First-principles data

| Formula | Symmetry | Theory | Harmonic heat capacity per volume at 298 K by r2SCAN+U [MJ/(m³·K)] |
|---|---|---|---|
| Ba2CoMoO6 | Fm-3m | derived from harmonic phonons (r2SCAN+U, with PBE+U's Born charges) | 2.54 |
| NiSnF6 | R-3 | derived from harmonic phonons (r2SCAN+U, with PBE+U's Born charges) | 2.64 |
| Ni3MnO4 | Cmmm | derived from harmonic phonons (r2SCAN+U, with PBEsol+U's Born charges) | 3.55 |
| CoCO3 | R-3c | derived from harmonic phonons (r2SCAN+U, with PBE+U's Born charges) | 2.71 |
| Li3NiMnO5 | C2/m | derived from harmonic phonons (r2SCAN+U, with PBEsol+U's Born charges) | 3.65 |
| Li7Mn2O6F3 | P-31m | derived from harmonic phonons (r2SCAN+U, with PBEsol+U's Born charges) | 3.78 |
| layered LiCrO2 | R-3m | derived from harmonic phonons (r2SCAN+U, with PBEsol+U's Born charges) | 3.46 |
| Li2NiMnO4 | I-4m2 | r2SCAN+U | 3.75 |
| LiNi2FeO4 | I4/mmm | derived from harmonic phonons (r2SCAN+U, with PBE+U's Born charges) | 3.63 |
| Zn2Fe(PO4)2 | P-3 | derived from harmonic phonons (r2SCAN+U, with PBEsol+U's Born charges) | 2.33 |
| NiCoF4 | Cmmm | derived from harmonic phonons (r2SCAN+U, with PBEsol+U's Born charges) | 3.06 |
| CaNiF6 | R-3 | r2SCAN+U | 3.00 |